{"compound": "Mn3Fe4Co", "space_group": "Pmm2, no. 25", "method": "rev-vdW-DF2", "remark": "doubtful: it includes the strain energy of another functional's geometry", "alloy formation enthalpy from the Pmm2 parent compounds Mn3Fe5 and Mn3Co5 [meV/atom]": -0.526}